First-principles data

Compound; Case; Theory; Result
nickel dioxide; nanosheet, two monolayers stacked with a 180° twist, oxygen above oxygen; HISS; calculated lowest direct bandgap 3.675 eV
LuOBr; sheet; HSE06+D3; calculated lowest direct bandgap 5.294 eV
ZrSeHI; nanosheet, bilayer, parallel stacking, Se over H; HSE06+D3; "calculated lowest direct bandgap 0.972 eV; bilayer binding energy 0.237 J m⁻²"
Ca2In2S5; sheet; GW (G0W0@r²SCAN); calculated lowest direct bandgap 2.694 eV
PbAt₂; nanosheet, bilayer, parallel stacking, At over Pb; DFT-HSE06; calculated lowest direct bandgap 2.569 eV
boron monoselenide; nanosheet, two monolayers stacked with a 180° twist, selenium above selenium; HSE06+D3; "calculated lowest direct bandgap 4.059 eV; bilayer binding energy 0.171 J m⁻²"
LaFI₂; nanosheet; HSE12; calculated lowest direct bandgap 4.154 eV
Po₃Bi₂; nanosheet, bilayer, one layer rotated by 180°, Po over deeper-lying Po; HSE06+D3; "calculated lowest direct bandgap 0.627 eV; bilayer binding energy 0.314 J m⁻²"
HfSSe; nanosheet, double layer, interlayer rotation 180°, Se at the Hf top site; DFT-PBEsol; calculated lowest direct bandgap 1.542 eV
GaTeSiAs; nanosheet, bilayer, parallel stacking, Te over Te; BEEF-vdW; calculated lowest direct bandgap 0.885 eV
SnAt₂; nanosheet, two monolayers stacked with a 180° twist, astatine above astatine; LDA+SOC; calculated lowest direct bandgap 1.027 eV
cadmium bromide; nanosheet, two monolayers stacked with a 180° twist, bromine above bromine; r²SCAN+D3(BJ); calculated lowest direct bandgap 3.775 eV